Computed values

crystal; space group; system; theory; remark; result
La2AgCu3; Pmm2; -; r2SCAN meta-GGA; -; "electron-phonon coupling constant λ 0.461; electrons' mean free path at 300 K 5.669 nm"
PtPbBiO6; P312; -1.2% (0001) biaxial strain; HSE06 hybrid DFT; -; "density of states within about 0.2 eV of the Fermi level 0.276 states/eV per atom; energy relative to the unstrained cell 3.126 meV/atom; mean in-plane stress, positive in tension -3.046 GPa"
Sr2ScAgO4; P4/mmm; -; TASK; -; electron effective mass 1.28 electron masses
ScTiCo4; F-43m; cell parameters taken from ScHfCo4; WC; -; magnetic moment 0.39 μB per atom
Al4SiO8; C2/m; -; DFT-LDA; doubtful: it includes the strain energy of another functional's geometry; formation energy -3.36 eV per atom
WHf2S5Te; P3m1; -; rVV10; -; "elastic constant C33 51.88 GPa; elastic constant C44 10.39 GPa; Poisson's ratio (Hill average) 0.318"
K3Ta2NbO9; Cmmm; -; GGA-PBEsol; without LO-TO splitting; highest zone-center phonon 863 cm⁻¹
Hf2AlN; Immm; -; r2SCAN meta-GGA; -; lowest optical phonon at the zone centre (negative if imaginary) 117.5 cm⁻¹
BaTlO6I; P312; -; r²SCAN+D3(BJ)-ATM; -; static dielectric constant 11.8
SrGaSb; P3m1; -; r2SCAN meta-GGA; -; "lattice constant a 4.438 Å; lattice constant c 5.208 Å; density 5.217 g/cm³; mean distance to the nearest neighbour 2.924 Å"
NaSnAs; P3m1; -; vdW-DF; -; formation energy -0.37 eV per atom
LiAuH2; R-3m; -; MACE-MPA-0 (machine-learned potential); without LO-TO splitting; highest zone-center phonon 1981 cm⁻¹
HfTiCu; P4/mmm; -; r²SCAN+rVV10; -; calculated band gap 0.00 eV
Ca3CdO4; Cmmm; -; r²SCAN+D3(BJ)-ATM; -; "mean electronic relative permittivity 3.884; long-wavelength refractive index (mean over directions) 1.971"
Ti3Os; Immm; -; HSE06 hybrid DFT; without LO-TO splitting; highest zone-center phonon 291 cm⁻¹
LuTaN2; P6_3/mmc; -; r²SCAN+rVV10; -; formation energy -1.82 eV per atom
K2ThSnS4; P2/m; -; GGA-PBEsol; -; volume 27.3 Å³ per atom
Ge3C; R3m; [11-20] axis strained uniaxially by -1.5%; HSE06 hybrid DFT; -; density of states within about 0.2 eV of the Fermi level 0.080 states/eV per atom
TaAu; P4/nmm; -; AM05; -; mean Fermi velocity 5.084 10⁵ m/s
Ba2GeO4 (barium orthogermanate); I4/mmm; -; r²SCAN+D3(BJ); -; static dielectric constant 28.4
LiRuBr6; R-3; -; GGA-PBEsol; "not the ground state; doubtful"; bulk modulus 26 GPa
Rb2LaBiS4; P2/m; -; r²SCAN+SOC; -; hole mass (harmonic mean over directions) 0.705 m_e
KMgCdInSe2S2; C2; -; GW (G₀W₀@r²SCAN); -; calculated band gap 2.89 eV
MgCd2S3; I-4m2; [001] axis strained uniaxially by +0.5%; PET-OMAD-S (machine-learned potential); -; volume 24.0 Å³ per atom